CCSD(T)-corrected RPA+rSE//r2SCAN+rVV10 predicts that acetic acid adsorbed on Si(100)-(2×1), with one H on each dimer atom (adsorbed without dissociation, 0.85/nm²) (remark: not checked against measurements; at best metastable, as a reacted form is lower in r2SCAN+rVV10) has a binding energy to the surface (negative if bound) of -0.35 eV.

ωB97M-V//r2SCAN+rVV10 gives NF3 on substrate-free monolayer h-BN (adsorbed without dissociation, 0.74/nm²) (remark: not checked against measurements) a binding energy to the surface (negative if bound) of -0.19 eV.

rev-vdW-DF2 gives a cyclo[CH2CH2CH2CH2CH2] adsorbate on Ni-terminated Ni2Si(100) in the δ phase (setting with b < a < c) (remark: this method missed its lab check) a ΔE_ads (negative for stable adsorption) of -0.69 eV and an E_form using CH4 gas and H2 gas as references of 2.77 eV.

rev-vdW-DF2//r2SCAN+rVV10 gives EtSH adsorbed on a free monolayer of MoS2, with one top S in 16 missing (coverage 0.72 per nm², intact) (remark: not checked against measurements) a binding energy to the surface (negative if bound) of -0.48 eV.

optB88-vdW//rev-vdW-DF2 predicts that adsorbed SiH2Cl2 on Si-terminated TaSi2(10-12) (remark: the same calculation in rev-vdW-DF2 missed its lab check; some starts fell apart, so it may be short-lived) has a ΔE_ads (negative for stable adsorption) of -0.73 eV and an energy of formation from HCl(g), SiH4(g) and H2(g) of -2.38 eV.

r2SCAN+rVV10//rev-vdW-DF2 gives C2H2 adsorbed on Rh(111) precovered with 15.9 Si per nm² (1.01 nm² cell) (remark: the same calculation in rev-vdW-DF2 missed its lab check on clean surfaces; the slab's lower magnetic state isn't used) a ΔE_ads (negative for stable adsorption) of -2.41 eV and a ΔΔE_ads vs. clean surface (positive = weaker binding) of 0.74 eV.

RPBE-D3//r2SCAN+rVV10 predicts that Ru(EtCp)2 adsorbed on 4H-SiC(0001), with one H on each top Si atom (adsorbed without dissociation, 1.02/nm²) (remark: not checked against measurements) has a binding energy to the surface (negative if bound) of -0.64 eV.

r2SCAN+rVV10//rev-vdW-DF2 gives iPr-dad adsorbed on Co/Si-terminated CoSi(100) precovered with 15.4 Si per nm² (1.56 nm² cell, iPr-dad: 1,4-diisopropyl-1,4-diazabutadiene) (remark: the same calculation in rev-vdW-DF2 missed its lab check on clean surfaces; the surface itself rearranges; an adsorbed state may be short-lived; the layer is metastable; the slab's lower magnetic state isn't used) a ΔE_ads (negative for stable adsorption) of -2.94 eV.

rev-vdW-DF2//r2SCAN+rVV10 gives EtOH adsorbed on aminated monoclinic HfO2(001), with 3.8 bridging NH2 and 3.8 bridging OH per nm² (adsorbed without dissociation, 0.95/nm²) (remark: not checked against measurements; the surface is metastable, as it has a lower form) a binding energy to the surface (negative if bound) of -0.93 eV.

ωB97M-V//r2SCAN+rVV10 predicts that SiMe2Cl2 adsorbed on α-cristobalite SiO2(101) with 4.9 single silanols per nm² (adsorbed without dissociation, 0.61/nm²) (remark: the same calculation in r2SCAN+rVV10 missed its lab check) has a binding energy to the surface (negative if bound) of -0.55 eV.

RPBE//rev-vdW-DF2 predicts that the BHCl2 adsorbate on W(110) (remark: the same calculation in rev-vdW-DF2 missed its lab check) has a ΔE_ads (negative for stable adsorption) of -1.49 eV and an energy of formation from HCl(g), BH3(g) and H2(g) of -3.11 eV.

rev-vdW-DF2 predicts that SF6 on the TiN(111) surface passivated by 1 ML of oxygen in the next nitrogen lattice sites, a third of it O-H groups and the rest bare O (adsorbed without dissociation, 1.08/nm²) (remark: not checked against measurements; an idealized termination; at best metastable, as a reacted form is lower in r2SCAN+rVV10) has a binding energy to the surface (negative if bound) of -0.22 eV.

ωB97M-V//r2SCAN+rVV10 predicts that AlEt3 adsorbed on amorphous InGaZnO4 with 6.9 OH per nm² (adsorbed without dissociation, 0.86/nm²) (remark: not checked against measurements; one small patch, and a learned potential made the glass; counts from the monomer, though the vapour can be largely dimers; the surface is metastable, as it has a lower form; at best metastable, as a reacted form is lower in r2SCAN+rVV10) has a binding energy to the surface (negative if bound) of -2.05 eV.

optB88-vdW//rev-vdW-DF2 predicts that the H2 adsorbate on ruthenium (0001) with ethylbenzene preadsorbed at an areal density of 1.3 nm⁻² (1.59 nm² cell, PhEt: ethylbenzene) (remark: the same calculation in rev-vdW-DF2 missed its lab check on clean surfaces) has a ΔE_ads (negative for stable adsorption) of -0.40 eV.

rev-vdW-DF2//r2SCAN+rVV10 gives AlMeCl2 adsorbed on Si0.5Ge0.5(100)-(2×1), with one H on each dimer atom (adsorbed without dissociation, 0.82/nm²) (remark: not checked against measurements; one random arrangement of the alloy; counts from the monomer, though the vapour can be largely dimers) a binding energy to the surface (negative if bound) of -0.69 eV.

optB88-vdW//rev-vdW-DF2 predicts that AlH2(iPr-amd) adsorbed on Cu(111) (iPr-amd: N,N'-diisopropylacetamidinate) (remark: the same calculation in rev-vdW-DF2 missed its lab check; some starts fell apart, so it may be short-lived) has a ΔE_ads (negative for stable adsorption) of -1.80 eV and an E_f (vs. Al(s), CH4(g), NH3(g), H2(g)) of 4.14 eV.

RPBE//rev-vdW-DF2 predicts that (CH3)3CNH2 adsorbed on Si-terminated Mo5Si3(110) (remark: the same calculation in rev-vdW-DF2 missed its lab check) has a ΔE_ads (negative for stable adsorption) of -0.05 eV and an energy of formation from CH4(g), NH3(g) and H2(g) of 3.27 eV.

optB88-vdW//rev-vdW-DF2 gives atomic Cl adsorbed on Si-terminated TiSi(210) (axes b < c < a) (remark: the same calculation in rev-vdW-DF2 missed its lab check) a ΔE_ads (negative for stable adsorption) of -3.76 eV and an E_form using HCl gas and H2 gas as references of -1.56 eV.

RPBE-D3//r2SCAN+rVV10 predicts that atomic O adsorbed on fluorinated β-Ga2O3(010), with 2.9 terminal F and 8.7 bridging F per nm² (coverage of 0.73 nm⁻²) (remark: not checked against measurements; the surface is metastable, as it has a lower form; a bond of the surface opens) has a binding energy to the surface (negative if bound) of -1.50 eV and an E(adsorbate/surface) − E(surface) − ½E(O2) of 1.39 eV.

HSE06-D3//r2SCAN+rVV10 predicts that CF3/hydroxylated m-ZrO2(-111), bridging OH density 4.5 nm⁻² (adsorbed without dissociation, 0.75/nm²) (remark: not checked against measurements; the gap nearly closes, so it's sensitive to the cell and method; a bond of the surface opens) has a binding energy to the surface (negative if bound) of -1.17 eV.

RPA@PBEsol//r2SCAN+rVV10 predicts that EtOH adsorbed on β-Si3N4(0001) with 6.0 F and 6.0 NH per nm² (coverage 0.67 per nm², intact) (remark: not checked against measurements) has a binding energy to the surface (negative if bound) of -0.44 eV.

RPBE-D3//r2SCAN+rVV10 gives Al(NMe2)3 adsorbed on bare α-Al2O3(0001) (adsorbed without dissociation, 0.73/nm²) (remark: not checked against measurements; partly dissociated, with a bond stretched by over 18%; counts from the monomer, though the vapour can be largely dimers) a binding energy to the surface (negative if bound) of -6.06 eV.

r2SCAN+rVV10//rev-vdW-DF2 predicts that CH3CH2CH3 adsorbed on the Si-terminated (10-11) surface of hexagonal MoSi2 (remark: the same calculation in rev-vdW-DF2 missed its lab check) has a ΔE_ads (negative for stable adsorption) of -0.33 eV and an E_form using CH4 gas and H2 gas as references of 1.18 eV.

rev-vdW-DF2 gives NO/β-Mo2N(001) (mixed Mo/N termination) (remark: this method missed its lab check) a ΔE_ads (negative for stable adsorption) of -3.77 eV and an energy of formation from NH3(g), H2O(g) and H2(g) of 0.44 eV.

RPBE-D3//r2SCAN+rVV10 predicts that MoO2Cl2 on F-terminated wurtzite ZnO(10-10), 11.9 F per nm² (adsorbed without dissociation, 0.75/nm²) (remark: not checked against measurements; partly dissociated, with a bond stretched by over 18%; the surface is metastable, as it has a lower form; at best metastable, as a reacted form is lower in r2SCAN+rVV10; a bond of the surface opens) has a binding energy to the surface (negative if bound) of -0.22 eV.

r2SCAN+rVV10 gives NiCp2 adsorbed on bare RuAl(110) (adsorbed without dissociation, 1.00/nm²) (remark: this method missed its lab check; partly dissociated, with a bond stretched by over 18%) a binding energy to the surface (negative if bound) of -3.17 eV.

HSE06-D3//r2SCAN+rVV10 gives Si(OEt)4 adsorbed on hydroxylated hexagonal La2O3(0001), with 10.0 OH per nm² (adsorbed without dissociation, 0.83/nm²) (remark: not checked against measurements; one of several forms of this termination; the surface is metastable, as it has a lower form) a binding energy to the surface (negative if bound) of -1.84 eV.

HSE06-D3//r2SCAN+rVV10 predicts that HfCp(NMe2)3 adsorbed on diamond(100)-(2×1), with one H on each dimer atom (adsorbed without dissociation, 0.99/nm²) (remark: not checked against measurements) has a binding energy to the surface (negative if bound) of -0.78 eV.

ωB97M-V//r2SCAN+rVV10 gives NH3 adsorbed on bare GaP(110) (coverage 0.80 per nm², intact) (remark: the same calculation in r2SCAN+rVV10 missed its lab check) a binding energy to the surface (negative if bound) of -1.44 eV.

RPBE//rev-vdW-DF2 predicts that the H2O2 adsorbate on Ir(111) (remark: the same calculation in rev-vdW-DF2 missed its lab check) has a ΔE_ads (negative for stable adsorption) of -0.08 eV and an E_form using H2O gas and H2 gas as references of 3.42 eV.

RPA@PBEsol//r2SCAN+rVV10 gives SiMe3(OMe) adsorbed on bare anatase TiO2(101) (adsorbed without dissociation, 0.86/nm²) (remark: not checked against measurements) a binding energy to the surface (negative if bound) of -0.93 eV.

r2SCAN+rVV10 gives HNMe2 adsorbed on bare InP(110) (adsorbed without dissociation, 0.68/nm²) (remark: this method missed its lab check) a binding energy to the surface (negative if bound) of -1.46 eV.